Crystal  System  Theory  Remark  Initial-state O 1s binding energy relative to the average for oxygen in the defect-free film [eV]  O 1s binding energy shift in the initial-state approximation, relative to the same atom without the defect [eV]
low-density amorphous InGaZnO4 (4.75 g/cm³)  O atom (bonded to 1 In, 1 Ga and 1 Zn; 3.59 Å from the defect) at an O vacancy (charge 0; the missing O was bonded to 2 Ga and 1 Zn; nearest metals Ga at 2.1 Å, Ga at 2.4 Å, Zn at 2.6 Å, In at 3.6 Å and In at 3.6 Å)  r2SCAN  not checked against measurements; a learned potential made the glass; with the core hole its sign may differ  -0.06  -0.10